First-principles data

Task: estimate the r²SCAN with semicore states result for an O atom (bonded to 1 In, 2 Ga and 1 Zn at 1.98 to 2.14 Å) in amorphous mixed oxide of indium, gallium and zinc in the atomic proportions 1:3:2 (defect-free, quenched sample 6) (remark: such values missed their lab check; a learned potential made the glass).
Answer: C_Q(¹⁷O) -1.16 MHz

Q: What does LAK on r²SCAN geometries give for an O atom (bonded to 1 In, 1 Ga and 2 Zn at 1.88 to 2.24 Å) in amorphous mixed oxide of indium, gallium and zinc in the atomic proportions 1:1:4 (defect-free, quenched sample 5) (remark: such values missed their lab check; a learned potential made the glass)?
A: The C_Q(¹⁷O) is 2.63 MHz.

Q: What does HSE06 on r²SCAN geometries give for an O atom (bonded to 3 In; to 4 In without the defect; 3.64 Å from the defect) at an O vacancy holding one H (charge -1; as H on metal; the missing O was bonded to 4 In; nearest metals In at 1.6 Å, In at 2.0 Å, In at 2.3 Å, In at 2.7 Å and In at 3.8 Å) in amorphous mixed oxide of indium, gallium and zinc in the atomic proportions 4:1:1 (remark: such values missed their lab check; a learned potential made the glass; it may ionize in a larger cell; metals trap two of the electrons, and in HSE06 such forms are almost never as stable as charge +1; the sign means little, as η is near 1)?
A: The C_Q(¹⁷O) is 4.06 MHz.

Task: estimate the HSE06 on r²SCAN geometries result for an O atom (bonded to 3 Ga; 3.87 Å from the defect) at interstitial H (charge -1; as a hydroxyl; nearest metals Ga at 2.4 Å, Ga at 2.5 Å, Ga at 2.6 Å, Ga at 2.6 Å and Ga at 2.9 Å) in amorphous form of Ga₂O₃ (remark: such values missed their lab check; a learned potential made the glass; metals trap two of the electrons; includes a lasting rearrangement of the glass).
Answer: C_Q(¹⁷O) 5.35 MHz

Q: What does LAK on r²SCAN geometries give for an O atom (bonded to 3 In and 1 Zn; 3.26 Å from the defect) at interstitial H (charge +1; as a hydroxyl; nearest metals Zn at 2.3 Å, Zn at 2.4 Å, Zn at 2.6 Å, In at 2.8 Å and Zn at 3.0 Å) in amorphous mixed oxide of indium, gallium and zinc in the atomic proportions 5:1:3 (remark: such values missed their lab check; a learned potential made the glass)?
A: The C_Q(¹⁷O) is -2.44 MHz.

Q: What does DFT (r2SCAN) give for an O atom (bonded to 4 In; 2.82 Å from the defect) at interstitial H (charge -1; as H on metal; nearest metals In at 1.8 Å, In at 2.1 Å, In at 2.8 Å, In at 3.1 Å and In at 3.2 Å) in amorphous In-Zn oxide (In:Zn = 5:1) (remark: such values missed their lab check; a learned potential made the glass; usually not the lowest form at this charge)?
A: The C_Q(¹⁷O) is -2.54 MHz and the η (EFG) is 0.33.

Task: estimate the HSE06 on r²SCAN geometries result for an O atom (neighbours Zn at 1.99 Å (which has 5 O), Zn at 2.05 Å (4 O), In at 2.06 Å (4 O), Zn at 2.07 Å (5 O); 2.98 Å from the defect) at an O vacancy holding one H (charge +1; as H on metal; the missing O was bonded to 2 In and 2 Zn; nearest metals Zn at 1.9 Å, In at 2.3 Å, Zn at 2.6 Å, In at 2.7 Å and Zn at 3.1 Å) in amorphous In-Zn oxide (In:Zn = 1:2) (remark: such values missed their lab check; a learned potential made the glass).
Answer: C_Q(¹⁷O) -3.79 MHz and η (EFG) 0.42

Q: What does LAK on r²SCAN geometries give for an O atom (bonded to 3 In and 1 Zn; 3.11 Å from the defect) at interstitial H (charge -1; as H on metal; nearest metals Zn at 1.6 Å, Zn at 2.4 Å, In at 2.7 Å, In at 3.3 Å and In at 3.4 Å) in amorphous ternary oxide containing indium and zinc in a mole ratio of 2 to 1 (remark: such values missed their lab check; a learned potential made the glass; usually not the lowest form at this charge)?
A: The C_Q(¹⁷O) is 2.61 MHz.

Q: What does LAK on r²SCAN geometries give for an O atom (bonded to 2 In and 2 Ga at 1.91 to 2.17 Å) in amorphous ternary oxide containing indium and gallium in a mole ratio of 1 to 2 (defect-free, quenched sample 4) (remark: such values missed their lab check; a learned potential made the glass)?
A: The C_Q(¹⁷O) is -1.59 MHz.

Task: estimate the LAK on r²SCAN geometries result for an O atom (bonded to 2 Ga and 1 Zn; 3.06 Å from the defect) at an O vacancy (charge +2; the missing O was bonded to 1 In, 1 Ga and 1 Zn; nearest metals Zn at 2.2 Å, In at 2.4 Å, Ga at 2.7 Å, Ga at 3.2 Å and Ga at 3.8 Å) in amorphous mixed oxide of indium, gallium and zinc in the atomic proportions 1:4:1 (remark: such values missed their lab check; a learned potential made the glass).
Answer: C_Q(¹⁷O) 5.92 MHz

Q: What does HSE06 on r²SCAN geometries give for an O atom (bonded to 3 In and 1 Zn; 3.75 Å from the defect) at an O vacancy with one H 6.0 Å away (charge -1; as H on metal; the missing O was bonded to 1 In and 2 Ga; the metals nearest to the vacant site are In at 2.0 Å, Zn at 2.3 Å, Ga at 2.5 Å, Ga at 3.0 Å and In at 3.1 Å) in amorphous mixed oxide of indium, gallium and zinc in the atomic proportions 2:3:1 (remark: such values missed their lab check; a learned potential made the glass; it may ionize in a larger cell; metals trap two of the electrons, and in HSE06 such forms are almost never as stable as charge +1)?
A: The C_Q(¹⁷O) is -2.74 MHz.

Q: What does LAK on r²SCAN geometries give for an O atom (bonded to 2 Ga and 1 Zn; 3.96 Å from the defect) at interstitial H (charge +1; as a hydroxyl; nearest metals Ga at 2.4 Å, Zn at 2.6 Å, Ga at 2.7 Å, Zn at 2.9 Å and Ga at 3.1 Å) in amorphous Ga-Zn oxide (Ga:Zn = 1:1) (remark: such values missed their lab check; a learned potential made the glass)?
A: The C_Q(¹⁷O) is 4.34 MHz.

Q: What does HSE06 on r²SCAN geometries give for an O atom (bonded to 1 In, 1 Ga and 1 Zn; to 1 In, 1 Ga and 2 Zn without the defect; 2.46 Å from the defect) at an O vacancy holding two H (charge 0; as two H on metals; the missing O was bonded to 2 In and 1 Zn; nearest metals Zn at 2.0 Å, In at 2.1 Å, Zn at 2.9 Å, In at 3.1 Å and Zn at 3.4 Å) in amorphous mixed oxide of indium, gallium and zinc in the atomic proportions 2:1:2 (remark: such values missed their lab check; a learned potential made the glass; includes a lasting rearrangement of the glass)?
A: The C_Q(¹⁷O) is 5.90 MHz.

Q: What does HSE06 on r²SCAN geometries give for an O atom (bonded to 3 Ga; 1.94 Å from the defect) at an O vacancy with one H 4.1 Å away (charge +1; as H on metal; the missing O was bonded to 3 Ga; the metals nearest to the vacant site are Ga at 2.2 Å, Ga at 2.6 Å, Ga at 2.9 Å, Ga at 3.1 Å and Ga at 3.1 Å) in amorphous ternary oxide containing indium and gallium in a mole ratio of 1 to 5 (remark: such values missed their lab check; a learned potential made the glass)?
A: The C_Q(¹⁷O) is 5.77 MHz.

Q: What does HSE06 on r²SCAN geometries give for an O atom (bonded to 2 In and 2 Zn; to 2 In and 1 Zn without the defect; 3.79 Å from the defect) at an O vacancy with one H 3.7 Å away (charge -1; as H on metal; the missing O was bonded to 4 Zn; the metals nearest to the vacant site are Zn at 1.3 Å, Zn at 1.7 Å, Zn at 1.7 Å, Zn at 2.8 Å and In at 3.3 Å) in amorphous ternary oxide containing indium and zinc in a mole ratio of 1 to 3 (remark: such values missed their lab check; a learned potential made the glass; it may ionize in a larger cell; metals trap two of the electrons, and in HSE06 such forms are almost never as stable as charge +1; includes a lasting rearrangement of the glass)?
A: The C_Q(¹⁷O) is 3.76 MHz.

Task: estimate the DFT (r2SCAN) result for an O atom (bonded to 2 In and 1 Ga; 2.93 Å from the defect) at an O vacancy holding one H (charge -1; as H on metal; the missing O was bonded to 4 In; nearest metals In at 1.9 Å, In at 2.1 Å, In at 2.4 Å, In at 2.9 Å and Ga at 3.5 Å) in amorphous In-Ga-Zn oxide (In:Ga:Zn = 3:2:1) (remark: such values missed their lab check; a learned potential made the glass; it may ionize in a larger cell; metals trap two of the electrons, and in HSE06 such forms are almost never as stable as charge +1).
Answer: C_Q(¹⁷O) 5.35 MHz and η (EFG) 0.23

Task: estimate the DFT (r2SCAN) result for an O atom (bonded to 2 In and 1 Ga; 2.29 Å from the defect) at an O vacancy holding two H (charge 0; as two H on metals; the missing O was bonded to 3 In and 1 Ga; nearest metals In at 1.9 Å, In at 2.1 Å, Ga at 2.4 Å, In at 2.5 Å and In at 3.9 Å) in amorphous ternary oxide containing indium and gallium in a mole ratio of 1 to 1 (remark: such values missed their lab check; a learned potential made the glass).
Answer: C_Q(¹⁷O) 6.16 MHz and η (EFG) 0.12

Q: What does r²SCAN with semicore states give for an O atom (bonded to 3 In and 1 Zn at 2.11 to 2.19 Å) in amorphous mixed oxide of indium, gallium and zinc in the atomic proportions 5:1:6 (defect-free, quenched sample 5) (remark: such values missed their lab check; a learned potential made the glass; the sign means little, as η is near 1)?
A: The C_Q(¹⁷O) is 2.18 MHz.

Task: estimate the LAK on r²SCAN geometries result for an O atom (bonded to 4 In; 3.40 Å from the defect) at interstitial H (charge +1; as a hydroxyl; nearest metals In at 2.6 Å, In at 2.7 Å, In at 2.7 Å, In at 2.8 Å and In at 2.9 Å) in amorphous ternary oxide containing indium and zinc in a mole ratio of 1 to 1 (remark: such values missed their lab check; a learned potential made the glass).
Answer: C_Q(¹⁷O) 2.72 MHz

Q: What does LAK on r²SCAN geometries give for an O atom (bonded to 4 In at 2.14 to 2.38 Å) in amorphous mixed oxide of indium, gallium and zinc in the atomic proportions 2:1:1 (defect-free, quenched sample 8) (remark: such values missed their lab check; a learned potential made the glass)?
A: The C_Q(¹⁷O) is 2.75 MHz.

Task: estimate the LAK on r²SCAN geometries result for an O atom (bonded to 2 Ga and 1 Zn; 3.64 Å from the defect) at interstitial H (charge +1; as a hydroxyl; nearest metals Ga at 2.5 Å, Zn at 2.6 Å, Ga at 3.2 Å, Zn at 3.3 Å and Ga at 3.3 Å) in amorphous Ga-Zn oxide (Ga:Zn = 2:1) (remark: such values missed their lab check; a learned potential made the glass; includes a lasting rearrangement of the glass).
Answer: C_Q(¹⁷O) 3.89 MHz

Q: What does HSE06 on r²SCAN geometries give for an O atom (bonded to 1 Ga and 3 Zn; 3.86 Å from the defect) at interstitial H (charge -1; as H on metal; nearest metals Zn at 1.6 Å, Zn at 1.8 Å, Ga at 2.5 Å, Zn at 3.1 Å and Zn at 3.3 Å) in amorphous In-Ga-Zn oxide (In:Ga:Zn = 1:3:6) (remark: such values missed their lab check; a learned potential made the glass; usually not the lowest form at this charge)?
A: The C_Q(¹⁷O) is -1.95 MHz.

Q: What does DFT (r2SCAN) give for an O atom (bonded to 2 In, 1 Ga and 1 Zn; 3.90 Å from the defect) at an O vacancy with one H 2.1 Å away (charge -1; as H on metal; the missing O was bonded to 2 In, 1 Ga and 1 Zn; the metals nearest to the vacant site are In at 1.3 Å, In at 2.1 Å, Ga at 2.3 Å, Zn at 2.7 Å and Ga at 3.4 Å) in InGaZnO₄ (amorphous, quench rate = 3 K/ps) (remark: such values missed their lab check; a learned potential made the glass; metals trap two of the electrons, and in HSE06 such forms are almost never as stable as charge +1)?
A: The C_Q(¹⁷O) is -3.31 MHz and the η (EFG) is 0.63.

Task: estimate the DFT (r2SCAN) result for an O atom (bonded to 1 In and 3 Zn; 3.71 Å from the defect) at interstitial H (charge +1; as a hydroxyl; nearest metals Zn at 2.2 Å, Zn at 2.4 Å, Zn at 2.4 Å, Zn at 2.7 Å and In at 2.7 Å) in amorphous ternary oxide containing indium and zinc in a mole ratio of 1 to 5 (remark: such values missed their lab check; a learned potential made the glass; includes a lasting rearrangement of the glass).
Answer: C_Q(¹⁷O) 2.51 MHz and η (EFG) 0.56